First-principles data

Ni-site Cu at the NiSi2(111)–TiN(111) coincidence interface with Si and N terminations, respectively, one impurity atom per 0.88 nm², near-coincidence match of 7:12 surface cells, in-plane rotation 10.9°, misfit accommodated by straining TiN -2.8% and -2.8%
functional: DFT-r2SCAN
remark: not checked against measurements; an idealized interface, with no sites tried inside the TiN; the conductor would break within itself first; the fracture surfaces are metastable
free surface segregation energy, bulk NiSi2 substitutional site → NiSi2 fracture surface (negative when surface-bound): -1.54 eV